Computed values

According to HSE06 on r2SCAN geometries, an In atom (neighbours O at 2.11, 2.16, 2.18 and 2.28 Å; nearest metal In at 3.16 Å; 3.2 Å from the defect) with the most spin in its sphere at an O vacancy (charge +1; the missing O was bonded to 2 In and 2 Zn; nearest metals In at 2.0 Å, Zn at 2.2 Å, Zn at 2.6 Å, In at 3.2 Å and In at 3.5 Å) in amorphous multicomponent oxide with In, Ga and Zn cations in a mole ratio of 4:2:3 (remark: not checked against measurements; a learned potential made the glass; it may ionize in a larger cell; this method's Ga and In couplings were 30 to 70% too small in two measured radicals; the isotropic part lacks core polarization; this form is never the stable one in HSE06) has a ¹¹⁵In Fermi contact hyperfine coupling of 4141 MHz, a ¹¹⁵In A-tensor principal value (smallest by absolute value) of 4098 MHz, an A_mid(¹¹⁵In) (hyperfine principal value of intermediate magnitude) of 4110 MHz and an A_max(¹¹⁵In) (hyperfine principal value of largest magnitude) of 4217 MHz.